{"formula": "CuIn2Sn2", "sg": "C2/c", "xc": "DFT-PBEsol", "formation energy [eV/atom]": -0.02}
{"formula": "WTaS4", "sg": "P-3m1", "xc": "PBE+D3(BJ)", "formation energy [eV/atom]": -1.06}
{"formula": "VWO5", "sg": "I4mm, no. 107", "xc": "r2SCAN+rVV10", "remark": "doubtful: it includes the strain energy of another functional's geometry", "formation energy [eV/atom]": -2.25}
{"formula": "ScGaAl2O6", "sg": "Pm, no. 6", "xc": "DFT-PBEsol", "formation energy [eV/atom]": -2.88}
{"formula": "LaNi2Ge2", "sg": "I4/mmm", "xc": "DFT-PBE", "formation energy [eV/atom]": -0.69}
{"formula": "TiPt3Al2", "sg": "P-3m1, no. 164", "xc": "DFT-PBEsol", "formation energy [eV/atom]": -0.95}
{"formula": "Ni4InGaAl2", "sg": "Pmmm, no. 47", "xc": "DFT-PBEsol", "formation energy [eV/atom]": -0.46}
{"formula": "ScInGa2O6", "sg": "R3, no. 146", "xc": "MACE-MPA-0 (machine-learned potential)", "formation energy [eV/atom]": -2.31}